Computed values

formula & system & functional & remark & min. Pb-H distance (centre to ligand) [Å] & longest Pb(center)–H(ligand) distance [Å] & θ_min(H–Pb–H) [deg] & largest H–Pb–H bond angle [deg] \\
\hline
gaseous PbH4⁻ & doublet, anion of: lead tetrahydride & ωB97X-D3(BJ) & the ion is at best metastable & 1.834 & 2.012 & 97 & 158 \\